Simulation summary

Task: estimate the r2SCAN result for monoclinic La3Ni2Ga4 (C2/m, #12).
Answer: perceptual lightness L* 78, a* coordinate in CIELAB color space 0.00, yellowness (b*) 2 and colour coordinate C* (CIELAB) 2

Task: estimate the r2SCAN result for ScNi7 (Fm-3m).
Answer: perceptual lightness L* 82, a* coordinate in CIELAB color space 2, yellowness (b*) 12 and colour coordinate C* (CIELAB) 12